Calculated properties

1. Ni2In-type MnFeGe, [1$\bar{1}$00] axis strained uniaxially by +2%: DFT (PBEsol) magnetic moment 0.9 μB per atom
2. wolframite InTaO$_{4}$ in #13, sheared by +0.75% between the [100] and [010] axes: MACE-MPA-0 (machine-learned potential) energy relative to the unstrained cell 0.113 meV/atom, shear stress 0.383 GPa
3. Ba$_{4}$Ge$_{3}$O$_{10}$ in #139: r2SCAN meta-GGA volume 13 Å³ per atom
4. SnGe$_{2}$ in #20: SevenNet-0 (machine-learned potential) elastic Debye temperature 130.5 K
5. CuAl in Cmcm: DFT-LDA density of states within about 0.2 eV of the Fermi level 0.257 states/eV per atom, mean Fermi velocity 10.62 10⁵ m/s
6. ZrCu$_{2}$Si in #194: DFT (PBEsol) volume 14 Å³ per atom
7. ordered Sn$_{0.6}$Si$_{0.1}$Ge$_{0.3}$ in #44: HSE12 volume 29 Å³ per atom
8. C6F6 in P21/c: HSE06+D3 electron effective mass 0.66 electron masses